| compound | space group | system | theory | remark | top zone-centre optical mode [cm^-1] |
|---|---|---|---|---|---|
| CrNi6Al | P4/mmm | - | MACE-MPA-0 (machine-learned potential) | without LO-TO splitting | 285 |
| YO3 | Cmcm | - | MACE-MPA-0 (machine-learned potential) | without LO-TO splitting | 1062 |
| Ga6AsSb5 | R3 | - | PET-OMAD-S (machine-learned potential) | without LO-TO splitting | 230 |
| Rh3Pd2 | R-3m | - | SevenNet-l3i5 (machine-learned potential) | without LO-TO splitting | 233 |
| Cs2HfO3 | P21/c | - | DFT (r2SCAN) | without LO-TO splitting | 780 |
| La4Au3Ga | Pmm2 | - | DFT (PBEsol) | without LO-TO splitting | 147 |
| CsHgZnSe2 | Cmme | - | DFT (PBEsol) | without LO-TO splitting | 213 |
| BaCo2Sn2 | I4/mmm | - | PET-OMat-S (machine-learned potential) | without LO-TO splitting | 227 |
| B2 IrAl | - | pressurized to 16 GPa | DFT (r2SCAN) | without LO-TO splitting | 335 |
| Ir8Co | I4/mmm | - | DFT (PBEsol) | without LO-TO splitting | 207 |
| CaPt2AlSi | P4/nmm | - | PET-MAD-S 1.6 (machine-learned potential) | without LO-TO splitting | 346 |
| TiFe2Si3 | Cmmm | - | DFT-LDA | without LO-TO splitting | 458 |